Simulation summary

4H-silicon carbide (space group P63mc), Si-O pair (Si(C)–O(i)), polytype 4H, defect charge -2, C position with 4-fold Si coordination at 1.88-1.90 Å by r2SCAN meta-GGA (remark: such values missed their lab check; the frozen core may make Si's shifts 10 to 20% too large) => initial-state Si 2p binding-energy shift from the perfect crystal (one atom 1.1 Å from the defect's centre) -3.66 eV, initial-state Si 2p binding-energy shift from the perfect crystal (one atom 1.7 Å from the defect's centre) -1.47 eV, initial-state Si 2p binding-energy shift from the perfect crystal (mean over 2 atoms 2.2 Å from the defect's centre) -1.38 eV, initial-state Si 2p binding-energy shift from the perfect crystal (mean over 2 atoms 2.5 Å from the defect's centre) -0.85 eV, initial-state Si 2p binding-energy shift from the perfect crystal (one atom 3.0 Å from the defect's centre) -0.63 eV, initial-state Si 2p binding-energy shift from the perfect crystal (one atom 3.2 Å from the defect's centre) -1.47 eV